At the PBEsol level, monoclinic SrCa2Ag2Zn (C2/m) shows a longitudinal acoustic velocity (polycrystalline average) of 3.448 km s⁻¹, a polycrystalline transverse sound velocity of 1.808 km s⁻¹ and a Debye temperature from elastic wave velocities of 204.8 K.
At the PBEsol level, orthorhombic La2Ta3NbIr4 (C222) shows a longitudinal acoustic velocity (polycrystalline average) of 4.253 km s⁻¹, a polycrystalline transverse sound velocity of 2.061 km s⁻¹ and a Debye temperature from elastic wave velocities of 250.9 K.
At the PBEsol level, CuAg3In2 (P1) shows a longitudinal acoustic velocity (polycrystalline average) of 3.732 km s⁻¹, a polycrystalline transverse sound velocity of 1.672 km s⁻¹ and a Debye temperature from elastic wave velocities of 216.7 K.
According to PET-MAD-S 1.6+D3(BJ) (machine-learned potential), cubic Cs2NaScH6 (Fm-3m) has a longitudinal acoustic velocity (polycrystalline average) of 3.694 km s⁻¹, a polycrystalline transverse sound velocity of 2.321 km s⁻¹ and a Debye temperature from elastic wave velocities of 293.2 K.